Calculated properties

An O atom (bonded to 3 Ga at 1.84 to 1.89 Å) in amorphous InGaZnO4 (cooled at 270 K/ps) (defect-free, quenched sample 5) was studied in r2SCAN (remark: such values missed their lab check; a learned potential made the glass), where its ¹⁷O QCC (C_Q) equals 4.78 MHz and its quadrupole asymmetry parameter η equals 0.35.